First-principles data

Crystal  Space group  System  Theory  Remark  Result
ordered Sn0.25Ge0.375Si0.375  Pm  -  r2SCAN+rVV10  doubtful  D(E) averaged from about 0.2 eV below to about 0.2 eV above EF 0.038 states/eV per atom
KCu3VS4  P-43m  -  GGA-PBEsol  -  D(E) averaged from about 0.2 eV below to about 0.2 eV above EF 0.465 states/eV per atom; spin polarisation in the vicinity of the Fermi level 99.94 %; maximum spin magnetic moment on a single atom 0.786 μ_B
Ge2SbGaTe5  P3m1  +2% equibiaxial strain in (0001), other strain components zero  vdW-DF-C09  doubtful  D(E) averaged from about 0.2 eV below to about 0.2 eV above EF 0.248 states/eV per atom
Ag3Cu3Sn2  Pm  -  LDA+SOC  -  D(E) averaged from about 0.2 eV below to about 0.2 eV above EF 0.291 states/eV per atom